Computed values

At the r2SCAN+rVV10 level, GaGeS (#164) shows a modulus of rigidity (G) of 27 GPa and a Young's modulus E of 66 GPa.
At the DFT (r2SCAN) level, GaSm3O6 (#36) shows a modulus of rigidity (G) of 61 GPa and a Young's modulus E of 161 GPa.
According to r2SCAN+rVV10, Ta2NiSe7 (C2/m) has a modulus of rigidity (G) of 24 GPa and a Young's modulus E of 59 GPa.
According to DFT (r2SCAN), Ag2MgSr (#51) has a modulus of rigidity (G) of 13 GPa and a Young's modulus E of 36 GPa.
At the DFT (r2SCAN) level, Ga41Mo8 (#148) shows a modulus of rigidity (G) of 48 GPa and a Young's modulus E of 125 GPa.
According to r2SCAN+rVV10, Nb2Al (P42/mnm) has a modulus of rigidity (G) of 92 GPa and a Young's modulus E of 233 GPa.
According to DFT (r2SCAN), RhH2 (Fm-3m) has a modulus of rigidity (G) of 38 GPa and a Young's modulus E of 107 GPa.
According to DFT (r2SCAN), dysprosium monoselenide (#225) has a modulus of rigidity (G) of 37 GPa and a Young's modulus E of 97 GPa.